First-principles data

Calculations on MgCd3SeTe3 (space group Pm) with HSE06 yield an enthalpy of formation of -0.8 eV per atom.
With HSE06, we obtain for LiIr3 (space group P4/mmm, tetragonal) (remark: doubtful: it includes the strain energy of another functional's geometry) an enthalpy of formation of 0.1 eV per atom.
Calculations on Ni2Si3 (space group P63/mmc, hexagonal) with r²SCAN yield an enthalpy of formation of -0.4 eV per atom.
Calculations on ZnBaOS (space group P63mc, hexagonal) with MACE-MPA-0+D3(BJ) (machine-learned potential) yield an enthalpy of formation of -1.9 eV per atom.
With SevenNet-l3i5 (machine-learned potential), we obtain for Zr2PbCaO6 (space group Imm2, orthorhombic) an enthalpy of formation of -2.8 eV per atom.
Calculations on AlZn2Pt (space group P4/mmm, tetragonal) with r²SCAN yield an enthalpy of formation of -0.5 eV per atom.
Calculations on MnRu2Bi (space group Fm-3m) with SevenNet-0 (machine-learned potential) yield an enthalpy of formation of 0.2 eV per atom.
Calculations on ScLa3S6 (space group P3m1, trigonal) with PBEsol yield an enthalpy of formation of -2.1 eV per atom.
With PBEsol, we obtain for SnZnV4C2 (space group P-6m2, hexagonal) an enthalpy of formation of -0.4 eV per atom.
With AM05, we obtain for Ti3Sn (space group P4/mmm) an enthalpy of formation of -0.3 eV per atom.
Calculations on GaAl3N3P (space group Cm) with TM yield an enthalpy of formation of -0.8 eV per atom.
With PBEsol, we obtain for Hg3CdS4 (space group P-43m, cubic) an enthalpy of formation of -0.3 eV per atom.
Calculations on In2CdGeAs4 (space group I-42m, tetragonal) with SG4 yield an enthalpy of formation of -0.1 eV per atom.
Calculations on CoBiS (space group Pmn21) with LDA (remark: doubtful: it includes the strain energy of another functional's geometry) yield an enthalpy of formation of -0.4 eV per atom.
Calculations on LaPt2Au (space group P4/mmm) with PBEsol yield an enthalpy of formation of -0.7 eV per atom.
Calculations on BiLi2AsO6 (space group C2, monoclinic) with r²SCAN yield an enthalpy of formation of -1.5 eV per atom.
Calculations on Hg3CdSTe3 (space group Amm2, orthorhombic) with HSE06 yield an enthalpy of formation of -0.3 eV per atom.
With HSE06, we obtain for GaPt2Si (space group P4/mmm, tetragonal) (remark: doubtful: it includes the strain energy of another functional's geometry) an enthalpy of formation of -0.5 eV per atom.
With rVV10, we obtain for Sn3STe3Se2 (space group P1, triclinic) an enthalpy of formation of -0.2 eV per atom.
Calculations on AuRb3KICl2 (space group Pm, monoclinic) with LDA (remark: doubtful: it includes the strain energy of another functional's geometry) yield an enthalpy of formation of -1.5 eV per atom.
With r²SCAN, we obtain for Pb4ZnS5 (space group I4) an enthalpy of formation of -0.7 eV per atom.
With SCAN, we obtain for NiMoZrHf (space group P4mm, tetragonal) (remark: doubtful: it includes the strain energy of another functional's geometry) an enthalpy of formation of -0.3 eV per atom.
With MS-PBEl, we obtain for GaIn3As2Sb2 (space group Pmm2, orthorhombic) (remark: doubtful: it includes the strain energy of another functional's geometry) an enthalpy of formation of -0.2 eV per atom.
With LAK, we obtain for InAl2BNP3 (space group Cm, monoclinic) (remark: doubtful: it includes the strain energy of another functional's geometry) an enthalpy of formation of -0.4 eV per atom.